[HSE06] YLF (yttrium lithium fluoride): computed band gap = 10.3 eV; vs lab value: band gap = 10.3 eV (scheelite, single crystal)
[r²SCAN] Hf₂RbN₃ (space group I4/mmm): shear modulus = 72 GPa, Young's modulus = 187 GPa
[DD-r2SCANH with spin-orbit coupling] NbCrInO₇ (space group P-1): computed band gap = 5.1 eV
[r2SCAN+rVV10] SnGa₄Sb₂Se (space group I-42m): shear modulus = 31 GPa, Young's modulus = 79 GPa
[DD-RSH-CAM with spin-orbit coupling] RhAlLa₂O₆ (space group R-3): computed band gap = 4.7 eV
[r²SCAN] Rb2PdGeO4 (space group P42/m): density = 4.97 g/cm³, energy above competing phases = 99 meV/atom, cohesive energy = 4.05 eV/atom
[r²SCAN] (011) GaRh₄GeAs₂ surface (space group Pm): adsorption energy of whole H2 in r2SCAN = -0.21 eV
[r²SCAN] β-diindium triselenide: net magnetic moment = 0.0 μB/atom
[r²SCAN] TaHf₄ScSi₄ (space group P4/mnc): density = 9.93 g/cm³, energy above competing phases = 24 meV/atom, cohesive energy = 6.42 eV/atom, states at Fermi level = 0.37 per eV per atom
[r2SCAN+rVV10] zincblende SnSi: net magnetic moment = 0.0 μB/atom
[r2SCAN+rVV10] Na2MgHfTe4 (space group P2/m): net magnetic moment = 0.0 μB/atom
[r²SCAN] (001) Hf₁₃Mg₅N₁₆ surface (space group P2/m): surface energy = 1.0 J/m2
[r²SCAN] yttrium tantalate (space group I4₁/amd): density = 6.32 g/cm³, energy above competing phases = 143 meV/atom, cohesive energy = 7.33 eV/atom; vs lab value: YTaO4 (phase not stated): density = 7.5 g/cm³ (Nb-activated phosphor)
[r²SCAN] MgAgAl (space group Cmcm): bulk modulus = 82 GPa
[r2SCAN+rVV10] MoTeSe (space group P-6m2): energy above competing phases = 32 meV/atom, cohesive energy = 4.23 eV/atom
[r2SCAN+rVV10] Lu5Sb2Te2 (space group I4/mmm): volume = 27 Å³/atom
[HSE06] CaBiGeOHSe₃ (space group C2/m): computed least direct gap = 1.16 eV
[r2SCAN+U] FeNaO₃ (space group Imma): bulk modulus = 104 GPa
[HSE06] Na8SrZnW2N8 (space group P1): computed least direct gap = 2.70 eV, computed band gap with spin-orbit coupling = 2.62 eV, density = 4.39 g/cm³, energy above competing phases = 133 meV/atom
[r2SCAN+rVV10] Zr₂Y₅N₆F₂ (space group R-3m): net magnetic moment = 0.0 μB/atom
[r2SCAN+rVV10] KYHfTiO6 (space group P21/c): density = 5.77 g/cm³, energy above competing phases = 8 meV/atom, cohesive energy = 6.89 eV/atom
[r2SCAN+U] Li2MnTiO4 (space group P4122): bulk modulus = 112 GPa
[r²SCAN] CaPd4Al (space group I4/mmm), (001) surface: surface energy = 1.2 J/m2
[r²SCAN] RuTi₁₆Mg₁₅O₄₈ (space group R3): formation energy = -3.2 eV/atom